rhombohedral AlGaN2 (R3m, #160), (11-20) facet, 7.8 Å thick film by PET-OMat-S (machine-learned potential) => E_surf 2.0 J/m2
ilmenite-type cobalt titanate, (0001) facet, 13.8 Å thick film by WC (remark: doubtful: it includes the strain energy of another functional's geometry) => E_surf 1.2 J/m2
tetragonal AlAs4Ga4P (I-4m2, #119), (100) facet, 6.0 Å thick film by PBE+D3 => E_surf 0.9 J/m2
orthorhombic GeO4Sn (Cmmm, #65), (100) facet, 6.5 Å thick film by RPBE (remark: doubtful: it includes the strain energy of another functional's geometry) => E_surf 0.6 J/m2